DFT results

When the etch step *ZrF2 + *O + HF(g) + HF(g) → *ZrF2-F + *O-H + HF(g) (HF splitting its H-F bond over ZrF2 and O, with a second HF as the proton's relay) on fluorinated monoclinic ZrO2(001), with 7.5 bridging F per nm² (1.07 nm² cell) is calculated with r2SCAN+rVV10, the length of the new Zr-F bond in the product is 1.93 Å and the length of the new O-H bond in the product is 0.97 Å.